Computed values

## Ra3Ti2O7 (Fmm2), (010) facet
r²SCAN results
ionization potential: 3.13 eV